Calculated properties

At the HSE06 level, vacant O site near the boundary between non-crystalline Al2O3 and non-crystalline InGaZn4O7 (0.2 Å into the amorphous Al2O3 from interface 1, total charge +1, reaction: H in the O vacancy → the vacancy + H on a nearby anion) (remark: one path at one site in one model; may include a change elsewhere in the stack; not checked against measurements) shows an activation energy of the forward reaction of 1.28 eV, a reverse energy barrier of 1.29 eV and an energy difference between final and initial states, E_f − E_i of -0.01 eV.
According to r2SCAN-D4//ωB97X-D3(BJ), the SH⁺ + SeCl + 2e⁻ fragmentation channel of gas-phase SeCl(SH) under electron impact (remark: not checked against measurements) has a thermochemical reaction threshold ΔE(0 K) of 12.78 eV.